First-principles data

We ran PBEsol + dilute-defect thermodynamics on scandium trialuminide (No. 221) (Sc excess of 0.2 at.%) (remark: the same calculation in r2SCAN missed its lab check on diffusion in compounds) and found that its Q_eff (E_f + E_m) for diffusion via Al vacancies at 300 °C is 1.85 eV, its Arrhenius activation energy of Al antisite-vacancy pair diffusion at 300 °C, including defect formation and migration is 9.17 eV, its Arrhenius activation energy of Sc antisite-vacancy pair diffusion at 300 °C, including defect formation and migration is 1.88 eV and its effective activation energy for diffusion via the Sc interstitial at 300 °C (formation + migration) is 3.82 eV.
We ran r²SCAN + dilute-defect thermodynamics on Al3Zr (I4/mmm) (0.2 at.% excess Al, D023 structure) (remark: this method missed its lab check on diffusion in compounds) and found that its Q_eff(V_Al, ⟂ c, 300 °C) = E_f + E_m is 3.10 eV, its Q_eff(V_Zr, ⟂ c, 300 °C) = E_f + E_m is 3.68 eV, its E_a = E_f + E_m for diffusion in the ab plane mediated by Zr antisite-vacancy pairs at 300 °C, effective value is 7.04 eV, its effective activation energy for Al interstitial-mediated diffusion in the basal plane at 300 °C (formation + migration) is 2.37 eV and its effective activation energy for Zr interstitial-mediated diffusion in the basal plane at 300 °C (formation + migration) is 7.19 eV.
We ran PBEsol + dilute-defect thermodynamics on ZrAl (No. 63) (Zr excess of 0.2 at.%) (remark: the same calculation in r2SCAN missed its lab check on diffusion in compounds) and found that its apparent activation energy for a-axis diffusion by the Al vacancy mechanism at 300 °C, vacancy formation plus migration is 3.54 eV, its apparent activation energy for a-axis diffusion by the Zr vacancy mechanism at 300 °C, vacancy formation plus migration is 4.99 eV, its Q_eff ∥ a (300 °C, Al antisite-vacancy pair, formation + migration) is 7.15 eV, its Q_eff ∥ a (300 °C, Zr antisite-vacancy pair, formation + migration) is 2.88 eV, its apparent activation energy of a-axis diffusion by the Al interstitial mechanism at 300 °C, including defect formation and migration is 3.48 eV and its apparent activation energy of a-axis diffusion by the Zr interstitial mechanism at 300 °C, including defect formation and migration is 3.80 eV.
When Ni5Al3 (Cmmm) (0.2 at.% excess Al, with the a axis shorter than b) is calculated with PBEsol + dilute-defect thermodynamics (remark: the same calculation in r2SCAN missed its lab check on diffusion in compounds), the effective activation energy for diffusion via Al vacancies along the b axis at 300 °C (formation + migration) is 3.93 eV, the effective activation energy for diffusion via Ni vacancies along the b axis at 300 °C (formation + migration) is 2.24 eV and the E_a^eff (Ni_i, b axis, 300 °C), formation + migration is 4.31 eV.